Calculated properties

r²SCAN predicts that Cu6TiIn in P21/m (2 + 2 superlattice) has a density of states within about 0.4 eV of the Fermi level of 0.382 states/eV per atom.
SCAN predicts that Hf$_3$Au in P4/mmm, no. 123 has a density of states within about 0.4 eV of the Fermi level of 0.815 states/eV per atom.
MS-B86bl gives TaTi in P4/nmm, no. 129 (4 + 4 superlattice) a density of states within about 0.4 eV of the Fermi level of 1.764 states/eV per atom.
HLE17 gives ordered Ba$_{0.5}$Sr$_{0.5}$NiZnSi$_2$ in C222, no. 21 a density of states within about 0.4 eV of the Fermi level of 0.453 states/eV per atom.
r²SCAN gives Ti$_2$Pd$_3$Pt$_3$ in R$\bar{3}$m, no. 166 (2 + 2 superlattice) (remark: doubtful: the average over energy may be far from the value at the Fermi level itself, and can even change the other way) a density of states within about 0.4 eV of the Fermi level of 0.632 states/eV per atom.
GGA-PBEsol predicts that ordered Ba$_{0.5}$Sr$_{0.5}$O$_4$ in P2/m, no. 10 (2 + 2 superlattice) (remark: doubtful: the cells may differ in a second way, such as a distortion that only some of them made, so their differences needn't come from the stated change) has a density of states within about 0.4 eV of the Fermi level of 0.780 states/eV per atom.
r²SCAN predicts that Fe2Co2Ni3Pd3 in Pm (1 + 1 superlattice) has a density of states within about 0.4 eV of the Fermi level of 0.885 states/eV per atom, a spin polarisation near the Fermi level of -69.11 % and a largest spin moment on one atom of 2.999 μB.
AM05 gives Nb3Si in Pmmn a density of states within about 0.4 eV of the Fermi level of 0.765 states/eV per atom.
GGA-PBEsol predicts that HfV$_2$P in Cmcm, no. 63 has a density of states within about 0.4 eV of the Fermi level of 0.580 states/eV per atom.
GGA-PBEsol gives SrMg2Sn2 in I4/mmm a density of states within about 0.4 eV of the Fermi level of 0.381 states/eV per atom.
r²SCAN predicts that HfPd3 in Pm-3m has a density of states within about 0.4 eV of the Fermi level of 0.424 states/eV per atom.
GGA-PBEsol gives Ti$_4$GaCuZn$_6$ in P2/c, no. 13 (2 + 2 superlattice) a density of states within about 0.4 eV of the Fermi level of 0.759 states/eV per atom, a spin polarisation near the Fermi level of -16.14 % and a largest spin moment on one atom of 0.944 μB.
GGA-PBEsol predicts that CoNiIr4Si4 in P-3m1 (1 + 1 superlattice) has a density of states within about 0.4 eV of the Fermi level of 0.360 states/eV per atom, a shear modulus (Hill average) of 102.6 GPa, a Young's modulus (Hill average) of 269.3 GPa, an elastic constant C11 of 367.4 GPa, an elastic constant C12 of 188.5 GPa and an elastic constant C13 of 154.4 GPa.
TM predicts that Hf$_2$CrCd in P4/mmm, no. 123 has a density of states within about 0.4 eV of the Fermi level of 0.974 states/eV per atom.
revTPSS predicts that Sc$_2$CuAl$_3$ in P3m1, no. 156 has a density of states within about 0.4 eV of the Fermi level of 0.580 states/eV per atom.
GGA-PBEsol predicts that Mg$_2$Y$_3$Al in P$\bar{3}$m1, no. 164 has a density of states within about 0.4 eV of the Fermi level of 0.866 states/eV per atom.
v2-sregTM gives CoCuPtAl2 in Pmm2 (1 + 1 superlattice) a density of states within about 0.4 eV of the Fermi level of 0.521 states/eV per atom.
GGA-PBEsol predicts that YSiGe in I-4m2 (1 + 1 superlattice) has a density of states within about 0.4 eV of the Fermi level of 0.366 states/eV per atom.
r²SCAN predicts that MoV4 in I4/m has a density of states within about 0.4 eV of the Fermi level of 1.296 states/eV per atom.
r2SCAN+rVV10 gives titanium(IV) sulfide in P6$_3$/mmc, no. 194 a density of states within about 0.4 eV of the Fermi level of 0.396 states/eV per atom.
SCAN gives CeCoGeH in P4/nmm, no. 129 a density of states within about 0.4 eV of the Fermi level of 2.475 states/eV per atom.
r²SCAN predicts that tetragonal yttrium disilicide has a density of states within about 0.4 eV of the Fermi level of 0.412 states/eV per atom.
optB88-vdW predicts that Hf$_2$GaC in R3m, no. 160 has a density of states within about 0.4 eV of the Fermi level of 0.341 states/eV per atom.
r2SCAN-L gives LiMgYAg in I$\bar{4}$m2, no. 119 (3 + 3 superlattice) a density of states within about 0.4 eV of the Fermi level of 0.785 states/eV per atom.